## aluminium nitride (AlN) (P6$_{3}$mc, hexagonal), primary Al recoil, wurtzite structure, bonded to 4 N, 192-atom cell at 0 K, kicked along [0.78 0.11 -0.89 -1], 52° from pointing at a bonded neighbour, on a line that passes 1.0 Å from the Al atom 4.2 Å ahead, one trajectory after a recoil of 42.8 eV
r²SCAN molecular dynamics results
recoil atom displacement after 3.22 fs: 0.56 Å
recoil atom displacement after 5.17 fs: 0.88 Å
recoil atom displacement after 7.2 fs: 1.20 Å
recoil atom displacement after 10.77 fs: 1.74 Å
recoil atom displacement after 16.22 fs: 2.48 Å
recoil atom displacement after 24.41 fs: 3.35 Å